crystal & space group & case & functional & remark & result \\
\hline
baddeleyite (ZrO2) & - & Ru dopant on a Zr site, charge -3, spin 1/2, about C1 symmetry, nucleus: Zr with 7 O at 2.01 to 2.30 Å and 1 Ru at 2.79 Å, 2.79 Å from the atom with the most spin & DD-PBE0 on HSE06 geometries & not checked against measurements; this charge is never the stable one & ⁹¹Zr quadrupole coupling constant C_Q -18.7 MHz \\
α-Al2O3 & #167 & Cl dopant on an O site complexed with a Zr dopant on an Al site, charge +1, spin 1/2, about C1 symmetry, nucleus: Zr with 5 O at 2.01 to 2.27 Å and 1 Cl at 2.39 Å, part of the defect and with the most spin & hybrid DFT (HSE06) & not checked against measurements & ⁹¹Zr quadrupole coupling constant C_Q -72.6 MHz; η_Q 0.47 \\
ZrHfO4 & #7 & W dopant on a Hf site complexed with an O interstitial, polar orthorhombic phase, Hf and Zr in alternate (001) planes, charge +1, spin 1/2, about C1 symmetry, nucleus: Zr with 8 O at 2.13 to 2.46 Å, 4.4 Å from the atom with the most spin & PBEsol on HSE06 geometries & not checked against measurements; this charge is never the stable one & ⁹¹Zr quadrupole coupling constant C_Q 14.5 MHz \\
zircon-type ZrSiO4 & - & N dopant on an O site complexed with an O vacancy defect, charge +2, spin 1/2, about Cs symmetry, nucleus: Zr with 6 O at 2.01 to 2.22 Å and 1 N at 2.28 Å, 2.28 Å from the atom with the most spin & r2SCAN on HSE06 geometries & - & ⁹¹Zr quadrupole coupling constant C_Q -59.0 MHz; spin-up minus spin-down electron count in the atom's Voronoi cell -0.016 electrons \\